According to PBE0-D3(BJ)//ωB97X-D3(BJ), the gas-phase dissociative ionization e⁻ + OsMe2 → OsMe⁺ + CH3 + 2 e⁻ (remark: not checked against measurements) has a thermodynamic energy threshold E_thr at 0 K of 10.42 eV. At the ωB97M-V//ωB97X-D3(BJ) level, the InH(AsH₃) + H⁻ channel of DEA to gaseous InH₂(AsH₃) (remark: not checked against measurements) shows a thermodynamic energy threshold E_thr at 0 K of 0.79 eV. At the B2GP-PLYP-D3(BJ)//ωB97X-D3(BJ) level, the gas-phase dissociative electron attachment e⁻ + InMeCl → InMe + Cl⁻ (remark: not checked against measurements) shows a thermodynamic energy threshold E_thr at 0 K of -0.80 eV. According to r2SCAN-D4//ωB97X-D3(BJ), the gas-phase dissociative ionization e⁻ + NFBr2 → NFBr⁺ + Br + 2 e⁻ (remark: not checked against measurements) has a thermodynamic energy threshold E_thr at 0 K of 11.51 eV. According to r2SCAN-D4//ωB97X-D3(BJ), the gas-phase dissociative electron attachment e⁻ + SnMe(NH2)3 → SnMe(NH2)2⁻ + NH2 (remark: not checked against measurements) has a thermodynamic energy threshold E_thr at 0 K of 1.19 eV. According to PBE0-D3(BJ)//ωB97X-D3(BJ), the FeCl + O⁻ channel of DEA to gaseous FeOCl (remark: not checked against measurements; a ground state's spin is unsure) has a thermodynamic energy threshold E_thr at 0 K of 3.07 eV. At the B2GP-PLYP-D3(BJ)//ωB97X-D3(BJ) level, electron-impact cracking of RuO₂I gas to RuO₂⁺ + I + 2e⁻ (remark: not checked against measurements; includes a large, rough spin-orbit shift) shows a thermodynamic energy threshold E_thr at 0 K of 12.61 eV. At the ωB97M-V//ωB97X-D3(BJ) level, the gas-phase ion-pair formation e⁻ + Se(NMe2)2 → Se(NMe2)⁺ + NMe2⁻ + e⁻ (remark: not checked against measurements) shows a thermodynamic energy threshold E_thr at 0 K of 9.06 eV. According to CCSD(T)//ωB97X-D3(BJ), the gas-phase dissociative ionization e⁻ + SiCl2(OEt) → SiCl2 + OEt⁺ (rearranged) + 2 e⁻ (remark: not checked against measurements) has a thermodynamic energy threshold E_thr at 0 K of 9.38 eV. At the PBE0-D3(BJ)//ωB97X-D3(BJ) level, Mo(NH₃)⁻ formation through loss of neutral CO in DEA to gaseous Mo(CO)(NH₃) (remark: not checked against measurements) shows a thermodynamic energy threshold E_thr at 0 K of 1.22 eV. At the r2SCAN-D4//ωB97X-D3(BJ) level, the electron-induced heterolytic cleavage AlHI → AlI⁺ + H⁻ in the gas phase (remark: not checked against measurements) shows a thermodynamic energy threshold E_thr at 0 K of 9.63 eV. At the PBE0-D3(BJ)//ωB97X-D3(BJ) level, the electron-induced heterolytic cleavage RuFCl₃ → RuCl₃⁺ + F⁻ in the gas phase (remark: not checked against measurements; a ground state's spin is unsure) shows a thermodynamic energy threshold E_thr at 0 K of 9.39 eV.